DFT results

| compound | space group | system | theory | remark | result |
|---|---|---|---|---|---|
| hexagonal Re | P6₃/mmc | freestanding 1.25-nm-diameter nanowire oriented along the [0001] direction, 37 atoms per unit cell | RPBE on rescaled r2SCAN geometries | - | DOS at EF 1.00 states/(eV atom) |
| Ru2Al3 | I4/mmm | free-standing 1.43 nm thick (001) film, 10 atomic layers, both faces Al-terminated and cut 1.26 Å above the next Ru layer | PBEsol on rescaled r2SCAN geometries | - | DOS at EF 0.205 states/(eV atom) |
| cubic RuAl | Pm3̄m | F randomly substituted for Ru, 6.1 defects per 100 lattice sites, i.e. 12% of the Ru sublattice | DFT-PBEsol | many defects may have changed form on relaxing; not fully relaxed | DOS at EF 0.72 states/(eV atom) |
| orthorhombic PdSi | Pnma | freestanding 1.21-nm-thick (010)-oriented thin film, number of atomic layers N = 7 | RPBE on rescaled r2SCAN geometries | - | DOS at EF 0.370 states/(eV atom) |
| tetragonal NbAs | I4₁md | freestanding 2.95-nm-thick (001)-oriented thin film, thickness: 20 atomic layers, termination: asymmetric (Nb on top), adsorbate: N (ordered, top side only), coverage: 8.3 atoms/nm² | RPBE on rescaled r2SCAN geometries | - | DOS at EF per conductor atom 0.254 states/(eV atom) |
| cubic Cu | Fm3̄m | Rh randomly substituted for Cu, 12.0 defects per 100 lattice sites | LDA on PBEsol geometries | - | DOS at EF 0.41 states/(eV atom) |
| TaC | Fm-3m | free-standing 1.93 nm thick (111) film, 15 atomic layers, both faces Ta-terminated | PBEsol + non-self-consistent spin-orbit coupling on rescaled r2SCAN geometries | - | DOS at EF 0.376 states/(eV atom) |
| cubic NiAl | Pm3̄m | freestanding 1.94-nm-diameter nanowire oriented along the [110] direction, modeled as a periodic Al₅₁Ni₅₁ cell of 102 atoms | RPBE on rescaled r2SCAN geometries | - | DOS at EF 0.524 states/(eV atom) |
| cubic Ni₃Al | Pm3̄m | oxygen atoms inserted at random interstitial positions, 2.9 for every 100 sites of the host lattice, starting from ferromagnetic order | r2SCAN on PBEsol geometries | any ferromagnetism of this host is weak, and may not be real; this functional tends to overestimate metals' moments | DOS at EF 0.64 states/(eV atom) |
| trigonal Ta₂N | P3̄m1 | freestanding 2.45-nm-thick (0001)-oriented thin film, 15 atomic layers, Ta termination top and bottom, bulk-truncated d12(Ta–N) = 1.26 Å | RPBE on rescaled r2SCAN geometries | - | DOS at EF 0.350 states/(eV atom) |
| hexagonal Ru | P6₃/mmc | Ir randomly substituted for Ru, 6.2 defects per 100 lattice sites | r2SCAN on PBEsol geometries | - | DOS at EF 0.88 states/(eV atom) |
| tetragonal TiAl | P4/mmm | freestanding 2.31-nm-thick (111)-oriented thin film, 10-atomic-layer film, indexed in the four-atom cell setting | PBEsol on rescaled r2SCAN geometries | a lower magnetic state may have been missed; functionals differ widely on its moments | DOS at EF 0.946 states/(eV atom) |
| tetragonal Al₃Hf | I4/mmm | freestanding 0.47-nm-diameter nanowire oriented along the [100] direction, tI8 D0₂₂ lattice, 4 atoms per period along the axis, as Al₃Hf | RPBE on rescaled r2SCAN geometries | functionals differ widely on its moments; another spin state competes | DOS at EF 1.62 states/(eV atom) |
| orthorhombic Co₂Si | Pnma | Si randomly substituted for Co, 9% Co-site defects, equivalent to 6.2 in every 100 lattice sites, spins initialized ferromagnetically | r2SCAN on PBEsol geometries | any ferromagnetism of this host is weak, and may not be real; this functional tends to overestimate metals' moments | DOS at EF 0.46 states/(eV atom) |
| a-Ni₅₄Al₃₆O₁₀ | - | rapidly cooled from the liquid state | r2SCAN on PBEsol geometries | its elements have begun to separate, so it may depend on the cell's size; a learned potential made the glass | DOS at EF 0.54 states/(eV atom) |
| trigonal Pd₂Al₃ | P3̄m1 | freestanding 0.52-nm-thick (0001)-oriented thin film, 5 atomic layers, Al termination top and bottom, bulk-truncated d12(Al–Pd) = 1.02 Å | DFT-r2SCAN | - | DOS at EF 0.264 states/(eV atom) |